Calculated properties

silicon (100)-(2×1) with a single chlorine on each dimer atom, etch step (*Si)SiCl3 + *Si-Cl → *Si-*Si + SiCl4(g) (SiCl4 leaving, with a neighbour's Cl; once the site has reacted with 2 Cl2), 1.18 nm² cell by transition-state theory on r2SCAN+rVV10 (remark: this method missed its lab check on barriers; includes the strain of a crowded layer) → log10 of the rate constant of crossing the barrier in s⁻¹ (25 °C) 6.7, log10 of the rate constant of crossing the barrier in s⁻¹ (250 °C) 9.7, log10 of the rate constant of crossing the barrier in s⁻¹ (600 °C) 11.3
silanol-terminated SiO$_2$(101) in the α-cristobalite structure, α$_{OH}$ = 4.9 OH/nm² (single silanols only), reaction O-WCl4* + SiH4 → O-WHCl3* + SiH3Cl (ligand swap with a co-reactant; following O-H* + WCl5 → O-WCl4* + HCl; the grafted W is bonded to one O and one OH of the surface), 1.63 nm² cell by transition-state theory on r2SCAN+rVV10 (remark: not checked against measurements) → log10 of the rate constant of crossing the barrier in s⁻¹ (from the adsorbed state, 300 °C) 4.7, log10 of the rate constant of crossing the barrier in s⁻¹ (from the adsorbed state, 400 °C) 5.8